Calculated properties

formula	system	functional	remark	Q_Bader of Rh (ground state) [e]	Bader atomic charge q(Rh) in the core-hole final state, hole charge counted [e]
uncovered (111) face of rhodium	surface Rh atom (bonded to 9 Rh, and to P of the adsorbate; 0.2 Å above the adsorbate-free surface's top heavy atom) beside intact adsorbed PH3, adsorbed at a surface density of 1.01 × 10¹⁴ per cm²	r2SCAN on r2SCAN+rVV10 geometries	at best metastable, as a reacted form is lower	-0.15	-0.25